At the r2SCAN+rVV10 level, SiH3(NMe2) adsorbed on Ir(111), with a quarter layer of O in fcc hollows (2×2) (associative (non-dissociative) adsorption at 0.98 nm⁻²) (remark: at best metastable, as a reacted form is lower in r2SCAN+rVV10) shows a shortest bond length between an N atom of the adsorbate and an Ir atom of the surface of 2.28 Å, a largest Si-N bond length change, adsorbed minus free molecule of 0.107 Å, a largest C-N bond length change, adsorbed minus free molecule of 0.045 Å and a largest Si-H bond length change, adsorbed minus free molecule of -0.012 Å.